DFT results

Co2Al2Si [P-3m1]
functional: DFT (r2SCAN)
cell volume per atom: 13 Å3/atom

tin phosphide (Sn3P4) [P-43m], under biaxial strain of -0.8% in the (111) plane
functional: hybrid DFT (HSE06)
photon energy at which the absorption coefficient reaches 10 μm⁻¹: 2.284 eV
optical reflectivity at a wavelength of 589 nm: 35.29 %
RI at 589 nm: 3.896
absorption index k at 589 nm: 0.337
RI at 193 nm: 1.575
absorption index k at 193 nm: 2.752